{"compound": "SrCu4Sn2", "space_group": "I4/mcm", "system": "dilute Hf solute", "method": "r²SCAN", "remark": "it replaces Sr", "heat of solution at saturation [eV]": 1.49, "change of volume [Å³ per solute atom]": -12.7, "solute moment [μB]": 0.5}
{"compound": "Cd2(SO4)(OH)2", "space_group": "C2/c", "system": "Cl_O, at (0.18, 0.13, 0.8), Wyckoff 8f, defect E_form minimized over allowed chemical potentials", "method": "r2SCAN with HSE06 band edges", "formation energy with Fermi level at valence band top (charge +1) [eV]": -1.34, "formation energy with Fermi level at valence band top (charge -1) [eV]": 6.31}
{"compound": "tetradymite-type Bi2Te2Se", "space_group": "R-3m", "system": "Se on Te's site, in the growth that favours it most", "method": "r2SCAN+rVV10 with HSE06 band edges", "formation energy with Fermi level at valence band top (charge 0) [eV]": 0.01}
{"compound": "Si2SeS3", "space_group": "Cm", "system": "N on Se's site", "method": "r2SCAN+rVV10 with HSE06 band edges", "zero phonon line (electron capture at charge 0) [eV]": 2.44, "relaxation energy (electron capture at charge 0) [eV]": 0.24, "mean phonon energy (electron capture at charge 0) [meV]": 74, "lower bound on the Huang Rhys factor (electron capture at charge 0)": 3.3, "classical barrier to nonradiative capture (electron capture at charge 0) [eV]": 5.00, "emission peak if radiative (electron capture at charge 0) [eV]": 2.20}
{"compound": "FeMoN2", "space_group": "P63/mmc", "system": "(10-10) face, terminated by N over FeMo", "method": "r²SCAN", "work function [eV]": 4.87}
{"compound": "Gd2GeO5", "space_group": "P21/c", "system": "(001) face, terminated by O (out of GdO) over Gd, Ge, half a plane of O, O, O, Gd (out of GdO), GdO, O, O, Gd, Ge, 4 O, Ge, Gd, O, O, GdO and GdO", "method": "r²SCAN", "outer atoms move out from slab middle (O) [Å]": -0.02}
{"compound": "LaIrIn", "space_group": "P-62m", "system": "Vac_La[0], La-rich growth conditions", "method": "r²SCAN", "unrelaxed formation energy [eV]": 4.31, "change of net moment [μB]": 0.0}
{"compound": "FeVO4·H2O", "space_group": "P-1", "system": "(010) face, terminated by H (out of OH) over O, H, O (out of OH) and Fe, from the bulk band edges", "method": "HSE", "electron affinity [eV]": 4.10}